First-principles data

Compound; Space group; Method; Result
FeVO4 (iron vanadate); I-4; r2SCAN+U; "lead of parallel spins with both orders on one structure -19.5 meV per magnetic atom; change of the lead of parallel spins for each 1% more volume 0.23 meV per magnetic atom; size of the moments with parallel spins over that in the opposed order 1.04"
Tl2ZnNiF6; P4/mmm; r2SCAN+U; "lead of parallel spins with both orders on one structure -22.1 meV per magnetic atom; change of the lead of parallel spins for each 1% more volume 0.72 meV per magnetic atom; size of the moments with parallel spins over that in the opposed order 1.01; excess volume of parallel spins over the opposed order 0.09 %; share of the antiparallel order's lead that 1% more volume takes away 3.3 %; lead of the antiparallel order, with both orders on one structure 22 meV per magnetic atom"
Rb2NaMnBr6; I4/m; r2SCAN+U; "lead of parallel spins with both orders on one structure 7.8 meV per magnetic atom; change of the lead of parallel spins for each 1% more volume -0.10 meV per magnetic atom; excess volume of parallel spins over the opposed order -0.03 %; size of the moments with parallel spins over that in the opposed order 1.00"
Ag2ZnMnO4; P2/m; r2SCAN meta-GGA; "lead of parallel spins with both orders on one structure -4.4 meV per magnetic atom; change of the lead of parallel spins for each 1% more volume 0.24 meV per magnetic atom; size of the moments with parallel spins over that in the opposed order 1.01; excess volume of parallel spins over the opposed order 0.03 %"
La2FeCrO6; P21/c; r2SCAN+U; "lead of parallel spins with both orders on one structure -27.3 meV per magnetic atom; change of the lead of parallel spins for each 1% more volume 2.51 meV per magnetic atom; excess volume of parallel spins over the opposed order 0.37 %; size of the moments with parallel spins over that in the opposed order 1.03; size of the change in the lead of parallel spins for 1% more volume 2.51 meV per magnetic atom; size of the change of volume that would bring the two orders level 9.6 %"
CrRuO4; P2/c; r2SCAN+U; "lead of parallel spins with both orders on one structure -236.4 meV per magnetic atom; change of the lead of parallel spins for each 1% more volume 6.93 meV per magnetic atom; excess volume of parallel spins over the opposed order 1.69 %; size of the moments with parallel spins over that in the opposed order 1.08"
AcCrO3; Pm-3m; r2SCAN+U; "lead of parallel spins with both orders on one structure -114.6 meV per magnetic atom; change of the lead of parallel spins for each 1% more volume 4.23 meV per magnetic atom; size of the moments with parallel spins over that in the opposed order 1.01; excess volume of parallel spins over the opposed order 0.56 %; share of the antiparallel order's lead that 1% more volume takes away 3.7 %; lead of the antiparallel order, with both orders on one structure 115 meV per magnetic atom"
NiMnF6; R-3; r2SCAN+U; "lead of parallel spins with both orders on one structure 5.8 meV per magnetic atom; change of the lead of parallel spins for each 1% more volume 0.69 meV per magnetic atom; excess volume of parallel spins over the opposed order 0.65 %; size of the moments with parallel spins over that in the opposed order 1.01"
CoPd2; Immm; DFT (PBE); "lead of parallel spins with both orders on one structure 116.2 meV per magnetic atom; change of the lead of parallel spins for each 1% more volume -1.13 meV per magnetic atom; excess volume of parallel spins over the opposed order -0.24 %; size of the moments with parallel spins over that in the opposed order 1.15"
CoF3; C2/c; r2SCAN meta-GGA; "lead of parallel spins with both orders on one structure -170.8 meV per magnetic atom; change of the lead of parallel spins for each 1% more volume -3.20 meV per magnetic atom; size of the moments with parallel spins over that in the opposed order 1.03"
La2NiMnO6 (lanthanum nickel manganite); Fm-3m; r2SCAN+U; "lead of parallel spins with both orders on one structure 53.3 meV per magnetic atom; change of the lead of parallel spins for each 1% more volume -0.50 meV per magnetic atom; excess volume of parallel spins over the opposed order -0.07 %; size of the moments with parallel spins over that in the opposed order 1.02"
NiAuF5; P4/mmm; r2SCAN+U; "lead of parallel spins with both orders on one structure -22.8 meV per magnetic atom; change of the lead of parallel spins for each 1% more volume 0.97 meV per magnetic atom; excess volume of parallel spins over the opposed order 0.20 %; size of the moments with parallel spins over that in the opposed order 1.04; share of the antiparallel order's lead that 1% more volume takes away 4.3 %; lead of the antiparallel order, with both orders on one structure 23 meV per magnetic atom"